Simulation summary

B2 RhGa (Pm-3m), (110) surface, 10.6 Å film | GAM | density of states within about 0.2 eV of the Fermi level 0.370 states/eV per atom
barium iridium rhodium boride (BaIrRhB₂) (I4̄m2), (100) facet, film thickness 3.9 Å | MS-B86bl (remark: doubtful: it includes the strain energy of another functional's geometry) | surface energy 1.47 J/m²
beta-ZrSi (Cmcm), (100) facet, film thickness 9.3 Å | r2SCAN+D3(BJ)-ATM | surface energy 2.65 J/m²
potassium sodium phosphide (KNa₂P) (Pmmn), (100) facet, film thickness 9.8 Å | hybrid DFT (HSE06) | ionization energy 3.31 eV
Cd2HgTe3 (Pmn21), (100) surface, 4.6 Å film | DFT (r2SCAN) | surface energy 0.19 J/m²
intermetallic CaAuBi₂ (P4/nmm), (100) facet, film thickness 11.7 Å | DFT (r2SCAN) | mean distance to the nearest neighbour 3.029 Å | distance between the film's outermost nuclei 10.28 Å | shortest distance between two atoms 2.815 Å
tantalum niobium sulfide (TaNb₅S₈) (Pm) | DFT (r2SCAN) | density of states within about 0.4 eV of the Fermi level 0.413 states/eV per atom | energy of mixing from Nb3S4 and Ta3S4 in the P63/m structure -2.350 meV/atom
Cd3HgS4 (Pmn21), (110) surface, 10.8 Å film | HLE17 | calculated smallest direct gap 2.155 eV
Au2AlGaGe2Se8 (C2) | SCAN0 | calculated band gap 2.54 eV
scandium indium aluminum nitride (ScInAlN₃) (P2/m), lead incorporated on the aluminum sublattice, on 1 of 4 sublattice sites | DFT (LDA) | calculated gap between filled and empty levels 0.000 eV
Sb₂STe₂ (P2/m), 2D sheet, number of layers: 1 | HSE06+D3 | electron affinity 4.57 eV
intermetallic Zr₆RhAl₂ (P6̄2m), silicon incorporated on the aluminum sublattice, on 1 of 6 sublattice sites | mBEEF (remark: doubtful: it includes the strain energy of another functional's geometry) | substitution energy -0.75 eV